formula	case	theory	remark	result
a-InGaZnO4 cooled at a rate of 270 × 10¹² K/s	Zn atom (bonded to 4 O; 2.51 Å from the defect) at interstitial H (charge -1; as a hydroxyl; nearest metals Zn at 2.4 Å, Zn at 2.5 Å, Ga at 2.5 Å, Zn at 2.9 Å and Zn at 3.1 Å)	r2SCAN	not checked against measurements; a learned potential made the glass; metals trap two of the electrons, and in HSE06 such forms are almost never as stable as charge +1; without the cell's charged background, about 0.2 eV higher per unit of positive charge; with the core hole its sign may differ	initial-state Zn 1s binding-energy shift (relative to its element's mean in the defect-free film) -0.07 eV; initial-state Zn 1s binding-energy shift (relative to the same atom without the defect) 0.20 eV
Hf(N(CH3)2)3Cp(NH) adsorbed on Hf/N-terminated HfN(100)	-	rev-vdW-DF2	-	shortest bond from adsorbate Hf to surface N 2.43 Å; shortest bond from adsorbate Hf to surface Hf 3.40 Å; shortest bond from adsorbate N to surface Hf 2.10 Å; longest Hf-N bond length within the adsorbate 2.81 Å; longest C-N bond length within the adsorbate 1.47 Å; longest Hf-C bond length within the adsorbate 2.62 Å
the aqueous oxidation of the Si-Si bond of SiH3-SiH3 (a cluster model of silicon) by H2O2 with H3O⁺	3 further explicit waters, etchant at 1 mol/L, its parts already together, one-step oxidation	ωB97M-V/SMD//B3LYP-D4	this method missed its lab check; the change with temperature is unreliable	Gibbs energy barrier at 80 °C (largest rise from the reactants or any minimum reached first) 142.6 kJ/mol; log10 of the Eyring rate per bond in s⁻¹ (80 °C, 1 mol/L of preassociated etchant) -8.2
gas-phase dissociative ionization e⁻ + GeMe(NH2) → GeMe + NH2⁺ + 2 e⁻	-	r²SCAN-D4//ωB97X-D3(BJ)	not checked against measurements	thermochemical threshold energy at 0 K 14.73 eV
CHNCH2CH2N adsorbed on Al/Ni-terminated NiAl(110)	-	rev-vdW-DF2	-	shortest bond from adsorbate C to surface Al 2.00 Å; shortest bond from adsorbate C to surface Ni 2.08 Å; shortest bond from adsorbate N to surface Al 1.86 Å; shortest bond from adsorbate N to surface Ni 1.94 Å; longest C-N bond length within the adsorbate 1.48 Å; C-C bond length within the adsorbate 1.54 Å
bare (0001) face of ruthenium	reaction Ta(NMe2)5 → C10H29N5Ta* + H* (by C-H scission; Ta(NMe2)5 = pentakis(dimethylamido)tantalum) at a full inhibitor layer of acetic acid (bound by AcOH → C2H3O2* + ½ H2; 7.6 per nm²), 1.57 nm² surface unit cell	rev-vdW-DF2//r²SCAN+rVV10	not checked against measurements; from a constrained structure, not a true saddle; the inhibitors move aside, over an unknown barrier	transition-state energy (relative to the separated reactants) 4.58 eV; activation barrier (from the adsorbed state) 5.11 eV; shift of the transition-state energy by the inhibitor (inhibited less uninhibited surface, each at its best site) 6.04 eV
B_Si at the (112)[1-10] symmetric tilt grain boundary in C11b WSi2	substitutional at the most compressed Si site, one solute per 0.82 nm²	r2SCAN	not checked against measurements	segregation energy from a substitutional site in bulk WSi2 (negative if bound) -0.28 eV
vanadium on W's site beside C on S's site in free-standing monolayer 2H-WS2	-	rev-vdW-DF2	not checked against measurements	formation energy when neutral (from bcc V, graphite, bcc W and α-S) 3.64 eV